With transition-state theory on ωB97M-V//r²SCAN+rVV10, we obtain for the reaction H2 → H* + H* (dissociative adsorption) on m-WO₃(001) (clean) (surface cell area 1.08 nm²) (remark: r2SCAN+rVV10 missed its lab check on barriers) a common logarithm of the barrier-crossing frequency per free site, in s⁻¹, from the gas at 1 Torr and 100 °C of -11.6, a common logarithm of the barrier-crossing frequency per free site, in s⁻¹, from the gas at 1 Torr and 200 °C of -8.5, a common logarithm of the barrier-crossing frequency per free site, in s⁻¹, from the gas at 1 Torr and 300 °C of -6.5 and a common logarithm of the barrier-crossing frequency per free site, in s⁻¹, from the gas at 1 Torr and 400 °C of -5.1. Calculations on interstitial O at the coincidence interface of RhAl(110) with O-terminated α-quartz SiO2(0001) (one impurity atom per 1.25 nm², near-coincidence match of 10:6 surface cells, in-plane rotation 0°, misfit accommodated by straining SiO₂ 0.9% and -1.1%) with RPBE (remark: the same calculation in r2SCAN missed its lab check; an idealized interface, with no sites tried inside the SiO2; the partner has distorted; the conductor would break within itself first; the fracture surfaces are metastable; the bare oxygen-rich face may have a lower form) yield a Rice-Wang change in cleavage work per impurity atom (negative when embrittling), impurity left on the RhAl side of the cleaved interface of -2.00 eV. Calculations on the reaction HCHO* → CH2* + O* on N-terminated ε-TaN(10-11) with harmonic transition-state theory on rev-vdW-DF2 (remark: this method missed its lab check on barriers) yield a 200 °C forward rate constant, log10(k/s⁻¹) of 5.2, a 300 °C forward rate constant, log10(k/s⁻¹) of 6.6, a 400 °C forward rate constant, log10(k/s⁻¹) of 7.6, a log10(k_rev/s⁻¹) at 300 °C, per site at unit coverages of -6.7 and a log₁₀ of the surface reaction probability per collision from the gas phase at 300 °C of 0.0. Calculations on one HF molecule in a-SiOₓ (x = 1.75, Si₄₀O₇₀ model) (at one supercell's bottleneck, with a closest H–O contact of 2.05 Å and its centre 2.72 Å from the nearest atom of the empty host) with transition-state theory on r²SCAN+rVV10 (remark: not checked against measurements; the glass is a bond-switching model; may hold only below about 10^3 Pa; uncertain by an order of magnitude or more; a real film may be far more permeable) yield a decimal logarithm of the permeability P (mol m⁻¹ s⁻¹ Pa⁻¹) of that simulation cell in the dilute-gas limit at 25 °C of -10.1. With TASK on r²SCAN+rVV10 geometries, we obtain for a shorted metal-ferroelectric-metal structure of Pca2_1 ZrO₂(001) with B-terminated ZrB₂(0001) as top and bottom electrodes (MFM stack with abrupt interfaces, single-domain FE of 8 cation layers, AlB₂-type ZrB₂ strained to the FE lattice, P counted from nonpolar cubic fluorite) (remark: the same calculation in r2SCAN+rVV10 missed its lab check; includes any change in the interface's bonding) a change in electron Schottky barrier height on polarization reversal (P away from minus toward the electrode) of -0.53 eV. With HSE06 hybrid DFT, we obtain for Al on Ge's site next to interstitial F in diamond-cubic Ge (space group Fd-3m) (at the measured lattice, charge 0, C1 but nearly Cs symmetry) (remark: the cell may be too small) a length of the Al–F bond at the defect center in a supercell of 64 lattice sites with single-k-point sampling of 1.752 Å. With DD-RSH-CAM, we obtain for Ge at the Ti position in cubic strontium titanate (space group Pm-3m, cubic) (remark: a further charge may be stable) a sole stable charge state of 0.00 e. Calculations on Mo(acac)3* → Mo(acac)2* + acac* on B-precovered Mo(110) (24.0 B/nm²) (1.75 nm² cell, acac: acetylacetonate) with optB88-vdW//rev-vdW-DF2 (remark: the same calculation in rev-vdW-DF2 missed its lab check on clean surfaces' barriers; the search may have missed a lower arrangement of the layer; DFT didn't follow the whole path; it binds differently on the clean surface) yield a transition-state energy relative to that on the clean surface, both referenced to the gas phase of 3.79 eV. With harmonic transition-state theory on RPBE//rev-vdW-DF2, we obtain for the reaction CH3N* → CH2N* + H* on Co/Si-terminated CoSi2(110) a 200 °C forward rate constant, log10(k/s⁻¹) of -1.4, a 300 °C forward rate constant, log10(k/s⁻¹) of 0.9, a 400 °C forward rate constant, log10(k/s⁻¹) of 2.5 and a log10(k_rev/s⁻¹) at 300 °C, per site at unit coverages of 7.3. Calculations on RuO2 (space group P42/mnm) (rutile-type structure, in shear on (001) along [010], other stresses relaxed) with r2SCAN meta-GGA yield a change in volume when sheared to 21% strain of -2.0 %, a change in volume when sheared to 24.5% strain of -2.8 %, a change in volume when sheared to 28% strain of -3.7 %, a change in volume when sheared to 31.5% strain of -4.7 %, a change in volume when sheared to 33.7% strain of -5.4 % and a change in volume when sheared to 35% strain of -5.9 %. Calculations on an ordered monolayer of the amine C10H6F17N (R-NH2 → RNH2*, R = 1H,1H,2H,2H-perfluorodecyl) on clean Al(111) single-crystal surface (areal density 3.63 nm⁻², 1-molecule supercell) with rev-vdW-DF2 yield a number of gauche defects in the tails of 0 per cell, a ⟨N_bonds⟩ (molecule–surface) of 1 per molecule and an adsorbate–surface N–Al bond length of 2.14 Å. Calculations on an O atom (bonded to 1 In and 2 Ga; 3.39 Å from the defect) at an O vacancy (charge +2; the missing O was bonded to 1 In and 3 Ga; nearest metals Ga at 1.8 Å, Ga at 2.3 Å, In at 2.8 Å, Ga at 3.2 Å and Ga at 3.5 Å) in In-Ga-O in the amorphous phase (In:Ga at. ratio 1:2) with LAK on r²SCAN geometries (remark: such values missed their lab check; a learned potential made the glass) yield a ¹⁷O C_Q of 6.18 MHz. Calculations on the SiH₂Cl₂* → SiHCl₂* + H* step on a CoSi(100) slab with Co/Si termination and 0.6 iPr-dad per nm² already adsorbed (1.56 nm² cell, iPr-dad: 1,4-diisopropyl-1,4-diazabutadiene) with r²SCAN+rVV10//rev-vdW-DF2 (remark: the same calculation in rev-vdW-DF2 missed its lab check on clean surfaces' barriers; the slab's lower magnetic state isn't used; the clean surface's value is doubtful; the clean surface's cell may differ in width) yield a transition-state energy relative to that on the clean surface, both referenced to the gas phase of -0.26 eV. Calculations on the cleavage of the In–As bond by aqueous OH⁻ in the In(OH)₂(H₂O)-AsH₂ cluster model of InAs (hydrolysis in 1 M etchant with 6 extra explicit solvent waters) with r²SCAN-D4/SMD//B3LYP-D4 (remark: this method missed its lab check; includes the metal's uptake of water; the metal may hold too few waters) yield a relative Gibbs energy of the pre-reactive complex (25 °C, separated reactants as zero) of -50.4 kJ mol⁻¹, a Gibbs energy of TS-1 relative to the free reactants, In-As breaks, at 25 °C of 48.1 kJ mol⁻¹, an intermediate Gibbs energy measured from the separated reactants, with the bond broken and no new group other than water on the metal, 25 °C of 38.2 kJ mol⁻¹, a ΔG(separated reactants → TS2) at 25 °C (H transfer) of 39.2 kJ mol⁻¹ and a free energy of the product complex with respect to the isolated reactants at 25 °C of 2.9 kJ mol⁻¹. Calculations on the reaction O-H* + SiMe2(OMe)2 → O-SiMe2(OMe)* + MeOH (first ligand exchange) on (101) surface of α-cristobalite SiO₂ with 4.9 Q³ silanols per nm² (1.63 nm² surface cell) with transition-state theory on RPBE//r²SCAN+rVV10 (remark: r2SCAN+rVV10 missed its lab check on barriers; a higher saddle may lie on the way) yield a log10 of the rate constant (s⁻¹) for reaction from the adsorbed state at 100 °C of -8.7. With optB88-vdW//rev-vdW-DF2, we obtain for the reaction Ni(CH2CHCH2)(Cp)* → Ni(cyclo[CCHCHCHCH])(CH2CHCH2)* + H* on Ni/Si-terminated NiSi(010) (axes b < a < c) (remark: this method puts whole depositions too far uphill; an adsorbate's ring lies on the surface, and has nearly left its metal) a ΔE_r (each adsorbed species calculated separately) of -0.70 eV. With r²SCAN-D4//ωB97X-D3(BJ), we obtain for TaHCl₄ + BH₃ → TaH₂Cl₃ + BH₂Cl (gas-phase ligand exchange) (remark: not checked against measurements) a heat of reaction ΔH at 298 K of 48.2 kJ mol⁻¹. Calculations on GaP (F-43m) with Se on 3.12% of the P sites (7.7×10²⁰ cm⁻³) (periodic array of neutral dopants, at the undoped r2SCAN lattice, no spin-orbit coupling) with TASK on r²SCAN geometries (remark: the same calculation in HSE06 missed its lab check) yield a rigid-band conductivity effective mass of the pure host at the same free-electron density of 0.402 mₑ and an unscreened ħω_p (undoped host, rigid bands, same electron concentration) of 1.63 eV. Calculations on an N atom (in C9H17N2Zr; bonded to 2 C and Zr, and to Al of the surface; one of 2 alike) of reacted ZrCp(NMe2)3 (split into C9H17N2Zr (on Al and N) and C2H6N (on Al)) on clean AlN(10-10) surface (areal coverage of 0.59 per square nanometer) with PBEsol ΔSCF on r²SCAN+rVV10 geometries (remark: its lab check passed, but had no case like this; other products may be lower) yield a BE(N 1s) relative to E_vac of the surface prior to adsorption (single-line experimental calibration) of 403.83 eV and a N 1s relative binding energy (substrate line set to zero) of 2.48 eV. Calculations on the F-decorated V_N near the interface between Al₂O₃ and GaN(0001) (interface 1 (Al₂O₃ on Ga-polar GaN(0001)), 1.5 Å into the GaN) with HSE06 hybrid DFT (remark: one site in one model; the defect moves or rebonds away from this site; includes a wider rearrangement of the stack; its depth differs with its charge; not checked against measurements) yield a F binding energy relative to the gas-phase atom (positive when bound, electron chemical potential at the GaN CBM) of 4.22 eV. Calculations on the reaction Ge-Ge + NH3 → Ge-NH2 + H-Ge of one molecule with one Ge-Ge bond in amorphous GeSe (at one 2.47 Å bond picked as typical, with the attacked Ge bonded to 2 Se and 2 Ge, and the leaving Ge to 2 Se and 2 Ge at angles of 91°, 102° and 151° to the bond) with rev-vdW-DF2 on r²SCAN+rVV10 geometries (remark: barely checked against measurements; a learned potential made the glass; probably about 0.2 eV too low, to judge by coupled cluster on molecules) yield an E(TS) − E(free molecule) − E(empty glass) of 2.15 eV and a ΔE‡ relative to the molecule's lowest minimum beside the bond of 2.14 eV. With r2SCAN meta-GGA, we obtain for an O atom (bonded to 1 Ga and 2 Zn at 1.84 to 1.95 Å) in Ga-Zn-O in the amorphous phase (Ga:Zn at. ratio 1:5) (quenched structure 4, no defects) (remark: such values missed their lab check; a learned potential made the glass) a ¹⁷O C_Q of 5.27 MHz and a η (EFG) of 0.30. Calculations on S at the O position next to Zr at the Hf position in m-hafnium oxide (charge -1, spin 1/2, on the O site with 3 Hf at a mean 2.08 Å, about C1 symmetry, nucleus: S with 3 Hf at 2.37 to 3.06 Å, 1 Zr at 2.40 Å and 2 O at 2.68 to 2.70 Å, part of the defect, 2.4 Å from the atom with the most spin) with r²SCAN on HSE06 geometries (remark: the isotropic part lacks core polarization) yield an isotropic ³³S hyperfine constant of -3.99 MHz and an anisotropic ³³S hyperfine parameter b (A∥ = a + 2b) of 0.33 MHz. With r²SCAN ΔSCF on HSE06 geometries, we obtain for an N atom (bonded to 3 Si at 1.69 to 1.77 Å; 3.5 Å from the defect's centre; 0.7 Å into the amorphous Si3N4 from the interface) at an N vacancy (charge +1; 1.2 Å into the amorphous Si3N4 from the interface) in a stack of Si(111)–Si₃N₄ interface (remark: atoms' shifts narrowly missed their lab check; one small model of the interface; atoms move off their sites) a N 1s core-level shift with respect to the mean binding energy in the interior of a-Si₃N₄ without the defect of 0.24 eV.